First-principles data

According to RPBE on r²SCAN+rVV10 geometries, a shorted capacitor of polar (Pca21) Hf0.5Zr0.5O2 (001) between RhAl(110) electrodes (8 cation planes thick, ordered alloy, CsCl-type RhAl strained to fit the film, abrupt single-domain model, polarization counted from cubic fluorite) (remark: the same calculation in HSE06 missed its lab check) has an electron barrier height for polarization directed away from the interface of 1.44 eV, an electron barrier Φe at the interface with positive bound polarization charge of 1.82 eV, a Φp (P pointing away from the interface) of 2.73 eV and a p-type SBH (polarization into the interface) of 2.34 eV.
At the PBEsol with a finer k-mesh on r²SCAN+rVV10 geometries level, the short-circuited IrAl(001)/wz-Al0.67Sc0.33N(0001)/IrAl(001) heterostructure with each electrode terminated by its Al plane (single-domain ordered alloy film of 8 cation planes, less abundant cation in zigzag chains, atomically sharp contacts to CsCl-type IrAl strained to the film) (remark: the same calculation in HSE06 missed its lab check; the electrode is strained by up to 5.7%; a band edge may be pinned at the Fermi level) shows an electron barrier height for polarization directed away from the interface of 0.19 eV, an electron barrier Φe at the interface with positive bound polarization charge of 1.29 eV, a Φp (P pointing away from the interface) of 2.76 eV and a p-type SBH (polarization into the interface) of 1.66 eV.
According to r²SCAN+rVV10, a shorted metal-ferroelectric-metal structure of Pca2_1 HfO2(001) with Au(111) as top and bottom electrodes (8 cation layers, mismatch taken up by straining the fcc Au, abrupt interfaces, no domain walls, P = 0 taken at cubic fluorite) (remark: the same calculation in HSE06 missed its lab check; an electrode reconstructed) has an electron barrier height for polarization directed away from the interface of 3.14 eV, an electron barrier Φe at the interface with positive bound polarization charge of 3.16 eV, a Φp (P pointing away from the interface) of 1.88 eV and a p-type SBH (polarization into the interface) of 1.86 eV.
According to LDA on r²SCAN+rVV10 geometries, a shorted capacitor of wurtzite ZnO (0001) between Ir(111) electrodes (8 cation planes thick, fcc Ir strained to fit the film, abrupt single-domain model) (remark: the same calculation in HSE06 missed its lab check; carriers spilled into the film in r2SCAN+rVV10, so barriers and fields reflect a pinned band edge, not the interface) has an electron barrier height for polarization directed away from the interface of -0.66 eV, an electron barrier Φe at the interface with positive bound polarization charge of 0.15 eV, a Φp (P pointing away from the interface) of 1.41 eV and a p-type SBH (polarization into the interface) of 0.60 eV.
According to PBEsol with a finer k-mesh on r²SCAN+rVV10 geometries, a shorted metal-ferroelectric-metal structure of Pca2_1 Hf0.5Zr0.5O2(111) with Ru(0001) as top and bottom electrodes (6 cation planes thick, ordered alloy, hcp Ru strained to fit the film, abrupt single-domain model, polarization counted from cubic fluorite, with Ta in place of all the outermost cations and 1/2 O added for each outermost cation at its top interface, polarized toward the top interface) (remark: the same calculation in HSE06 missed its lab check; the film became distorted at an interface) has an electron barrier height for polarization directed away from the interface of 1.47 eV, an electron barrier Φe at the interface with positive bound polarization charge of 1.12 eV, a Φp (P pointing away from the interface) of 2.54 eV and a p-type SBH (polarization into the interface) of 2.88 eV.
At the PBEsol with a finer k-mesh on r²SCAN+rVV10 geometries level, a tetragonal PbTiO3(001) thin film (space group P4mm) with platinum (001) top and bottom electrodes shorted together (17-cation-layer film, PbO termination, biaxial epitaxial strain of -3%, fcc-Pt strained to the film lattice, abrupt monodomain model) (remark: the same calculation in HSE06 missed its lab check; a band edge may be pinned at the Fermi level) shows an electron barrier height for polarization directed away from the interface of 1.49 eV, an electron barrier Φe at the interface with positive bound polarization charge of 0.74 eV, a Φp (P pointing away from the interface) of 0.24 eV and a p-type SBH (polarization into the interface) of 1.00 eV.
According to RPBE on r²SCAN+rVV10 geometries, the short-circuited NbN(111)/wz-GaN(0001)/NbN(111) heterostructure with each electrode terminated by its N plane (8-cation-layer monodomain film, abrupt interfaces, NaCl-type NbN strained to match) (remark: the same calculation in HSE06 missed its lab check; in GaN, electron barriers came out too high and hole barriers too low) has an electron barrier height for polarization directed away from the interface of 1.30 eV, an electron barrier Φe at the interface with positive bound polarization charge of 0.94 eV, a Φp (P pointing away from the interface) of 0.73 eV and a p-type SBH (polarization into the interface) of 1.09 eV.
According to PBEsol on r²SCAN+rVV10 geometries, a shorted capacitor of wurtzite GaN (0001) between Mo-ended MoN(0001) electrodes (8 cation planes thick, NiAs-type MoN strained to fit the film, single domain) (remark: the same calculation in HSE06 missed its lab check; an interface reacted; carriers spilled into the film in r2SCAN+rVV10, so barriers and fields reflect a pinned band edge, not the interface; in GaN, electron barriers came out too high and hole barriers too low) has an electron barrier height for polarization directed away from the interface of -0.33 eV, an electron barrier Φe at the interface with positive bound polarization charge of 0.19 eV, a Φp (P pointing away from the interface) of 2.21 eV and a p-type SBH (polarization into the interface) of 1.70 eV.
According to RPBE on r²SCAN+rVV10 geometries, a tetragonal PbZr0.5Ti0.5O3(001) thin film (space group P4mm) with silver (001) top and bottom electrodes shorted together (17 cation planes thick, ending in (Zr,Ti)O2, ordered alloy, fcc Ag strained to fit the film, abrupt single-domain model) (remark: the same calculation in HSE06 missed its lab check; sensitive to the k-mesh; a band edge is near the Fermi level in r2SCAN+rVV10, so carriers may spill into the film) has an electron barrier height for polarization directed away from the interface of 1.65 eV, an electron barrier Φe at the interface with positive bound polarization charge of 0.12 eV, a Φp (P pointing away from the interface) of 0.86 eV and a p-type SBH (polarization into the interface) of 2.38 eV.
According to HSE06 band edges on the r²SCAN+rVV10 line-up, a tetragonal PbTiO3(001) film (space group P4mm) between two short-circuited SrO-terminated SrMoO3(001) electrodes (abrupt interfaces, cubic-phase perovskite SrMoO3 strained to match a single-domain, TiO2-terminated film of 17 cation planes) (remark: this method missed its lab check; sensitive to the k-mesh; carriers spilled into the film in r2SCAN+rVV10, so barriers and fields reflect a pinned band edge, not the interface) has an electron barrier height for polarization directed away from the interface of 1.03 eV, an electron barrier Φe at the interface with positive bound polarization charge of -0.09 eV, a Φp (P pointing away from the interface) of 1.82 eV and a p-type SBH (polarization into the interface) of 2.95 eV.
At the PBEsol with a finer k-mesh on r²SCAN+rVV10 geometries level, a polar o-phase (Pca21) ZrO2 (111) layer between two grounded N-terminated VN (111) contacts (6 cation layers thick, VN (NaCl structure) strained to the film's in-plane lattice, single-domain state, abrupt interfaces, polarization zero at cubic fluorite) (remark: the same calculation in HSE06 missed its lab check; the electrode is strained by up to 6.5%; an electrode reconstructed) shows an electron barrier height for polarization directed away from the interface of 0.91 eV, an electron barrier Φe at the interface with positive bound polarization charge of 1.24 eV, a Φp (P pointing away from the interface) of 2.93 eV and a p-type SBH (polarization into the interface) of 2.60 eV.
At the LDA on r²SCAN+rVV10 geometries level, a short-circuited Al(111)/wurtzite Al0.67Sc0.33N(0001)/Al(111) capacitor (8 cation planes thick, ordered alloy with zigzag chains of the rarer cation, fcc Al strained to fit the film, abrupt single-domain model, with 1/3 N removed and 1/3 O added for each outermost cation at its top interface, polarized away from the top interface) (remark: the same calculation in HSE06 missed its lab check) shows an electron barrier height for polarization directed away from the interface of 0.56 eV, an electron barrier Φe at the interface with positive bound polarization charge of 0.79 eV, a Φp (P pointing away from the interface) of 2.23 eV and a p-type SBH (polarization into the interface) of 2.01 eV.
At the PBEsol on r²SCAN+rVV10 geometries level, the short-circuited TiN(111)/wz-AlN(0001)/TiN(111) heterostructure with each electrode terminated by its Ti plane (10-cation-layer monodomain film, abrupt interfaces, NaCl-type TiN strained to match) (remark: the same calculation in HSE06 missed its lab check; sensitive to spin) shows an electron barrier height for polarization directed away from the interface of 1.81 eV, an electron barrier Φe at the interface with positive bound polarization charge of 2.12 eV, a Φp (P pointing away from the interface) of 2.42 eV and a p-type SBH (polarization into the interface) of 2.11 eV.
At the HSE06 band edges on the r²SCAN+rVV10 line-up level, the TiN/o-Hf0.5Zr0.5O2/TiN stack in short circuit ((001)-oriented Pca2_1 film, Ti-terminated (111) electrodes) (8 cation planes thick, ordered alloy, at -1% biaxial strain, rock-salt TiN strained to fit the film, abrupt single-domain model, polarization counted from cubic fluorite) (remark: this method missed its lab check) shows an electron barrier height for polarization directed away from the interface of 1.46 eV, an electron barrier Φe at the interface with positive bound polarization charge of 1.34 eV, a Φp (P pointing away from the interface) of 4.35 eV and a p-type SBH (polarization into the interface) of 4.47 eV.
At the spin-polarized r²SCAN+rVV10 on geometries relaxed without spin level, a shorted capacitor of wurtzite Al0.67Sc0.33N (0001) between Pt(111) electrodes (8 cation planes thick, ordered alloy with zigzag chains of the rarer cation, fcc Pt strained to fit the film, abrupt single-domain model, with 1/3 N added for each outermost cation at its top interface, polarized toward the top interface) (remark: the same calculation in HSE06 missed its lab check) shows an electron barrier height for polarization directed away from the interface of 1.82 eV, an electron barrier Φe at the interface with positive bound polarization charge of 2.17 eV, a Φp (P pointing away from the interface) of 1.49 eV and a p-type SBH (polarization into the interface) of 1.13 eV.
According to PBEsol on r²SCAN+rVV10 geometries, a shorted metal-ferroelectric-metal structure of Pca2_1 Hf0.5Zr0.5O2(001) with Ir(111) as top and bottom electrodes (idealized single-domain stack with sharp interfaces, ordered alloy film of 8 cation planes, its in-plane lattice imposed on cubic close-packed Ir, polarization taken as the change from cubic fluorite) (remark: the same calculation in HSE06 missed its lab check; the electrode is strained by up to 6.7%) has an electron barrier height for polarization directed away from the interface of 2.50 eV, an electron barrier Φe at the interface with positive bound polarization charge of 2.60 eV, a Φp (P pointing away from the interface) of 1.57 eV and a p-type SBH (polarization into the interface) of 1.47 eV.
At the LDA on r²SCAN+rVV10 geometries level, a shorted capacitor of wurtzite ZnO (0001) between N-ended NbN(111) electrodes (8 cation planes thick, rock-salt NbN strained to fit the film, abrupt single-domain model) (remark: the same calculation in HSE06 missed its lab check; an electrode reconstructed; sensitive to the k-mesh; carriers spilled into the film in r2SCAN+rVV10, so barriers and fields reflect a pinned band edge, not the interface) shows an electron barrier height for polarization directed away from the interface of -0.77 eV, an electron barrier Φe at the interface with positive bound polarization charge of -0.25 eV, a Φp (P pointing away from the interface) of 1.53 eV and a p-type SBH (polarization into the interface) of 1.01 eV.
At the RPBE on r²SCAN+rVV10 geometries level, a tetragonal BaTiO3(001) film (space group P4mm) between two short-circuited SrO-terminated SrRuO3(001) electrodes (9 cation planes thick, ending in TiO2, cubic perovskite SrRuO3 strained to fit the film, abrupt single-domain model, polarity named as it started) (remark: the same calculation in HSE06 missed its lab check; the film is so thin that its interfaces distort its middle; the film lost most of its polarization as it relaxed) shows an electron barrier height for polarization directed away from the interface of 0.59 eV, an electron barrier Φe at the interface with positive bound polarization charge of 0.52 eV, a Φp (P pointing away from the interface) of 1.26 eV and a p-type SBH (polarization into the interface) of 1.34 eV.
At the LDA on r²SCAN+rVV10 geometries level, a shorted metal-ferroelectric-metal structure of Pca2_1 Hf0.5Zr0.5O2(001) with Mo(110) as top and bottom electrodes (8 cation planes thick, ordered alloy, bcc Mo strained to fit the film, abrupt single-domain model, polarization counted from cubic fluorite, with 1/6 O removed for each outermost cation at its top interface, polarized toward the top interface) (remark: the same calculation in HSE06 missed its lab check) shows an electron barrier height for polarization directed away from the interface of 1.35 eV, an electron barrier Φe at the interface with positive bound polarization charge of 1.21 eV, a Φp (P pointing away from the interface) of 2.65 eV and a p-type SBH (polarization into the interface) of 2.78 eV.
At the PBEsol on r²SCAN+rVV10 geometries level, a shorted metal-ferroelectric-metal structure of Pca2_1 Hf0.5Zr0.5O2(001) with W(110) as top and bottom electrodes (8 cation planes thick, ordered alloy, bcc W strained to fit the film, single domain, polarization counted from cubic fluorite, with Si in place of all the outermost cations at its top interface, polarized away from the top interface) (remark: the same calculation in HSE06 missed its lab check; an interface reacted) shows an electron barrier height for polarization directed away from the interface of 1.47 eV, an electron barrier Φe at the interface with positive bound polarization charge of 1.74 eV, a Φp (P pointing away from the interface) of 2.65 eV and a p-type SBH (polarization into the interface) of 2.38 eV.
According to r²SCAN+rVV10, a short-circuited NiAl(110)/wurtzite AlN(0001)/NiAl(110) capacitor (film thickness 8 cation planes, CsCl-structured NiAl strained in-plane to match the film, atomically sharp interfaces, single-domain state) (remark: the same calculation in HSE06 missed its lab check; the electrode is strained by up to 6.0%) has an electron barrier height for polarization directed away from the interface of 2.31 eV, an electron barrier Φe at the interface with positive bound polarization charge of 2.78 eV, a Φp (P pointing away from the interface) of 2.64 eV and a p-type SBH (polarization into the interface) of 2.16 eV.
According to LDA on r²SCAN+rVV10 geometries, a polar o-phase (Pca21) Hf0.5Zr0.5O2 (111) layer between two grounded V-terminated VN (111) contacts (ordered alloy, 6 cation layers thick, VN (NaCl structure) strained to the film's in-plane lattice, single-domain state, abrupt interfaces, polarization zero at cubic fluorite) (remark: the same calculation in HSE06 missed its lab check; the electrode is strained by up to 6.9%; an electrode reconstructed) has an electron barrier height for polarization directed away from the interface of 0.88 eV, an electron barrier Φe at the interface with positive bound polarization charge of 0.78 eV, a Φp (P pointing away from the interface) of 3.11 eV and a p-type SBH (polarization into the interface) of 3.21 eV.
At the PBEsol with a finer k-mesh on r²SCAN+rVV10 geometries level, the short-circuited TiN(111)/wz-Al0.67Sc0.33N(0001)/TiN(111) heterostructure with each electrode terminated by its N plane (8 cation planes in the film, cation-ordered with zigzag chains of the minority species, lattice mismatch taken up by straining the rock-salt TiN, sharp-interface monodomain model) (remark: the same calculation in HSE06 missed its lab check; the electrode is strained by up to 5.6%) shows an electron barrier height for polarization directed away from the interface of 2.11 eV, an electron barrier Φe at the interface with positive bound polarization charge of 2.13 eV, a Φp (P pointing away from the interface) of 0.69 eV and a p-type SBH (polarization into the interface) of 0.66 eV.
At the PBEsol with a finer k-mesh on r²SCAN+rVV10 geometries level, a tetragonal BaTiO3(001) thin film (space group P4mm) with platinum (001) top and bottom electrodes shorted together (17-cation-layer film, BaO termination, biaxial epitaxial strain of -2%, fcc-Pt strained to the film lattice, abrupt monodomain model) (remark: the same calculation in HSE06 missed its lab check; a band edge may be pinned at the Fermi level) shows an electron barrier height for polarization directed away from the interface of 0.30 eV, an electron barrier Φe at the interface with positive bound polarization charge of 0.76 eV, a Φp (P pointing away from the interface) of 1.58 eV and a p-type SBH (polarization into the interface) of 1.11 eV.